Calculated properties

SnPb3Se4 (space group Pm-3m), Cl substituting for Se (next to 6 Pb), 25% Cl by rev-vdW-DF2 → calculated E_LUMO − E_HOMO 0.000 eV
In2Ga2SSe3 (space group P3m1), As substituting for Se (site 2 of 3), 16.7% As by LDA → calculated E_LUMO − E_HOMO 0.000 eV
orthorhombic Cs2SiAs2 (space group Ibam, orthorhombic), As_{Si}[0] center, periodic cell with 30 atoms by PBE0@PBE → calculated E_LUMO − E_HOMO 1.021 eV, net magnetic moment of the simulation cell (spin only) 0.968 μ_B, maximum atom-resolved spin moment 0.060 μ_B
monoclinic ordered NbAs0.25P0.75 (space group Cc, monoclinic), Ge_{P} center (site 2 of 3), 1 of 12 replaced by PW91 → calculated E_LUMO − E_HOMO 0.000 eV